Calculated properties

formula & symmetry & system & functional & density of states within about 0.2 eV of the Fermi level [states/eV per atom] \\
\hline
La4GaSb & C2/c & (100) surface, 12.3 Å film & r²SCAN+SOC & 1.116 \\
VW2Ge3Si3 & I4mm & (110) surface, 9.1 Å film & hybrid DFT (HSE06) & 0.425 \\
Nb2WSi2 & P4/mbm & (100) surface, 9.8 Å film & BEEF-vdW & 0.551 \\
ScNiCu & Cmcm & (100) surface, 7.9 Å film & hybrid DFT (HSE06) & 0.430 \\
La$_4$Te$_3$S(11-20) slab & R-3m, No. 166 & 10.9-Å-thick slab & DFT (r2SCAN) & 0.768 \\
LaPtPdGa$_2$ & P4/nmm, No. 129 & - & BLYP & 0.697 \\
VIr$_5$(100) slab & Cmmm, No. 65 & 7.6-Å-thick slab & HISS & 0.642 \\
chromium tetraphosphide & - & film, in (001) orientation,, thickness ~11 Å, Sb replacing the outermost P atoms & DFT-PBEsol & 0.498 \\